First-principles data

With r²SCAN with HSE06 band edges, we obtain for a Ge-for-Ga substitution (Ge(Ga)) in ZnInGaO4 [R3m] (at the chemical-potential limit giving the lowest formation energy, Δμ(Ge) = 0 eV, Δμ(Ga) = -1.11 eV (elemental references)) (remark: not checked against measurements) a formation energy with Fermi level at valence band top (charge +1) of -2.52 eV and a formation energy with Fermi level in mid gap of -1.01 eV.